{"compound": "vanadium tribromide (VBr₃)", "system": "2D form, +1% equibiaxial in-plane strain", "method": "LAK", "largest spin moment on one atom [μB]": 1.883}